Computed values

Task: estimate the r2SCAN result for trigonal Ca2GeS3 (P-3m1).
Answer: electron effective mass 0.37 m_e